Simulation summary

Q: What does r2SCAN give for interstitial-type O defect near the boundary of non-crystalline SiO2 on non-crystalline InGaZnO4 (3.0 Å from interface 2 in a-InGaZnO4, coordinated by 1 In and 1 O in the +1 charge state and by 3 In in the -2 charge state) (remark: one site in one model; shallow levels aren't counted; includes a wider rearrangement of the stack; its depth differs with its charge)?
A: The preferred charge state for a Fermi level at the valence band top of amorphous InGaZnO4 is 1 e and the stable defect charge for the Fermi level at the bottom of the conduction band of amorphous InGaZnO4 is -2 e.

Q: What does r2SCAN give for near-interfacial V_O in an amorphous Al2O3/InGaZnO4 bilayer, both layers amorphous (2.5 Å from interface 2 in a-InGaZnO4, coordinated by 1 Ga, 2 In and 1 Zn) (remark: one site in one model; shallow levels aren't counted; a nearby site is lower; a lower state of another sort isn't counted; a lower structure may be missing)?
A: The preferred charge state for a Fermi level at the valence band top of amorphous InGaZnO4 is 2 e and the stable defect charge for the Fermi level at the bottom of the conduction band of amorphous InGaZnO4 is 0.00 e.